Crystal, Case, Method, Remark, Mean reaction energy per molecule [eV], Reaction energy of putting back the most weakly held molecule [eV]
amorphous Al2O3 with 7.2 OH per nm², "full inhibitor layer of 1-octanethiol (bound by OctSH + OH* → C8H17S* + H2O), 1.11 nm² cell, 4.5 molecules per nm²", HSE06-D3(BJ)//r2SCAN+rVV10, r2SCAN+rVV10 missed its lab check on layers' densities and losses; one patch of a glass that a learned potential made; the full layer is unfavourable at 200 °C and 100 Pa; the slab has a lower form, -0.26, 0.14
bare W(110) slab, "full inhibitor layer of FC6H4NH2 (bound by FC6H4NH2 → C6H5NF* + ½ H2), 1.48 nm² cell, 2.7 molecules per nm²", r2SCAN+rVV10, this method missed its lab check on layers' densities and losses, -2.68, -2.34
amorphous TiO2 with 4.1 OH per nm², "full inhibitor layer of bis(dimethylamino)dimethylsilane (bound by SiMe2(NMe2)2 + H* → SiC4H12N* + C2H7N), 1.46 nm² cell, 2.0 molecules per nm²", r2SCAN+rVV10, this method missed its lab check on layers' densities and losses; one patch of a glass that a learned potential made, -1.31, -1.12
a-Si₃N₄ with 4.3 NH₂/nm² and 4.3 NH/nm², "full inhibitor layer of 1,2,4-triazole (bound by triazole + NH2* → C2H2N3* + NH3), 1.16 nm² cell, 3.4 molecules per nm²", r2SCAN+rVV10, this method missed its lab check on layers' densities and losses; one patch of a glass that a learned potential made; the slab has a lower form; this layer may not form, -0.24, 0.01
"Si(100)-(2×1), with one OH and one H on each dimer, and every OH on the same side of the row", "full inhibitor layer of aniline (bound by aniline → C6H6N* + H*, opening a bond of the surface), 1.18 nm² cell, 2.5 molecules per nm²", ωB97M-V//r2SCAN+rVV10, r2SCAN+rVV10 missed its lab check on layers' densities and losses; this layer may not form, -1.00, -0.81
amorphous HfO₂ with 6.7 OH per 100 Å² of surface, "full inhibitor layer of butanethiol (bound by BuSH + OH* → C4H9S* + H2O), 1.19 nm² cell, 3.3 molecules per nm²", rev-vdW-DF2//r2SCAN+rVV10, r2SCAN+rVV10 missed its lab check on layers' densities and losses; one patch of a glass that a learned potential made, -0.11, -0.12
bare Ru(0001), "full inhibitor layer of FC6H4NH2 (bound by FC6H4NH2 → C6H5NF* + ½ H2), 1.57 nm² cell, 2.5 molecules per nm²", rev-vdW-DF2//r2SCAN+rVV10, r2SCAN+rVV10 missed its lab check on layers' densities and losses, -1.83, -0.76
bare Mo(110), "full inhibitor layer of trimethoxy(propyl)silane (bound by Si(nPr)(OMe)3 → SiC5H13O2* + CH2O* + ½ H2), 1.54 nm² cell, 2.0 molecules per nm²", optB88-vdW//r2SCAN+rVV10, r2SCAN+rVV10 missed its lab check on layers' densities and losses; the first product reacted further, -2.14, -2.04